DFT results

HSE06@PBE run on BaCd2P2 (P-3m1), (11-20) surface plane, 4.5 Å thick film finished: ionization potential = 4.34 eV
HSE06@PBE run on B4 MgSe, (11-20) surface plane, 10.6 Å thick film finished: ionization potential = 6.82 eV